{"compound": "PbSnSSe", "space_group": "R3m", "system": "(11-20) surface, 4.3 Å film", "method": "optB88-vdW", "remark": "doubtful: it includes the strain energy of another functional's geometry", "surface energy per unit area [J/m^2]": 0.33}
{"compound": "Pb1 Se1 Sn1 Te1 (11-20) surface", "space_group": "R3m, no. 160", "system": "8.7 Å thick layer", "method": "revPBE", "remark": "doubtful: it includes the strain energy of another functional's geometry", "surface energy per unit area [J/m^2]": 0.10}